| Compound | Space group | Case | Theory | Formation energy per atom [eV/atom] |
|---|---|---|---|---|
| Ta3Si2 | P4/mbm, tetragonal | NSP calculation | r²SCAN | -0.61 |
| orthorhombic VPO4 | Cmcm, orthorhombic | - | r²SCAN+U | -2.57 |
| HfRu2Te6 | R-3m, rhombohedral | - | r²SCAN+rVV10 | -0.36 |
| VSbO4Se | P2_1, monoclinic | - | r²SCAN+U+rVV10 | -1.61 |